Task: estimate the ωB97X-D3(BJ) result for the abstraction reaction HfCl4 + SiCl3 → HfCl3 + SiCl4 in the gas phase.
Answer: Hirshfeld partial charge on the Hf atom of the first product 0.57 e, r_Si–Cl (new bond in product 2) 2.02 Å, second-product Mayer bond order for the newly created Si–Cl bond 1.25 and Hirshfeld charge on Si in the second product 0.34 e